Cs2ClBr (P4/mmm, no. 123) was studied in PBEsol+D3(BJ), where its volume equals 40.2 Å³/atom.

Within r²SCAN, In8As5Sb3 (R3m) (remark: metallic, and in good metals electrons carry most of the heat; the lattice part leaves out scattering by electrons, so may be too high) is found to have a lowest optical phonon at the zone centre (negative if imaginary) of 20.51 cm⁻¹, a mean lattice thermal conductivity at 300 K of 10.20 W/(m K), a lattice thermal conductivity across the c axis at 300 K of 10.82 W/(m K), a lattice thermal conductivity along the c axis at 300 K of 8.958 W/(m K) and a mean lattice thermal conductivity at 300 K with a single isotope of each element of 10.23 W/(m K).

Within HSE06, MgCd3S3Se (P3m1) (at 4 GPa) is found to have a volume of 24.1 Å³/atom.

Within PBEsol, MgCdHg3Se5 (R3m, no. 160) is found to have a volume of 28.2 Å³/atom.